Formula	Case	Theory	Remark	log₁₀ of the rate of crossing the barrier from the gas, per free site, in s⁻¹, at p = 1 Torr and T = 400 °C	log₁₀ of the rate of crossing the barrier from the gas, per free site, in s⁻¹, at p = 1 Torr and T = 600 °C	log₁₀ of the rate of crossing the barrier from the gas, per free site, in s⁻¹, at p = 1 Torr and T = 800 °C	log₁₀ of the rate of crossing the barrier from the gas, per free site, in s⁻¹, at p = 1 Torr and T = 1000 °C
otherwise H-passivated Si(110) surface	reaction SiH2Cl2(g) → SiH2Cl* + Cl* (dissociative adsorption) at two bonded surface atoms (bare Si and bare Si), surface cell area 1.25 nm²	transition-state theory on RPBE//r2SCAN+rVV10	r2SCAN+rVV10 missed its lab check on barriers	-2.2	-1.4	-0.9	-0.5